## Ca4PBiCl2 (space group P2/m)
PBEsol results
mean electron effective mass: 0.30 m_e

## In4AlP5 (space group I-4m2)
GAM results
mean electron effective mass: 0.12 m_e

## LiN3 (space group R-3m)
BLYP+D3(BJ) results
mean electron effective mass: 1.68 m_e

## PbZn3Se3Te (space group P3m1)
r2SCAN+rVV10 results
mean electron effective mass: 0.88 m_e